First-principles data

* La$_2$ZnO$_4$ (Pnma): r²SCAN magnetic moment per atom 0.0 Bohr magnetons per atom